Simulation summary

We ran r²SCAN+rVV10 on a Sb atom (in C8H23OSb2Si2; bonded to O and Sb, and to O of the surface) of the adsorbed product of the step O-Sb(OEt)2* + Sb(SiMe3)3 → O-Sb(OEt)(Sb(SiMe3)2)* + SiMe3(OEt) (earlier: Sb(OEt)3 binds at O-H and loses OEt as EtOH) on α-cristobalite SiO2(101) with 4.9 Q³ silanols/nm² (adsorption density 0.61 nm⁻²) (remark: the product may have lower forms) and found that its Sb–O bond length is 1.99 Å, its Sb-Sb bond distance is 2.82 Å, its Sb–O bond length to the surface is 1.96 Å and its vertical distance above the highest heavy atom of the adsorbate-free surface is 1.5 Å.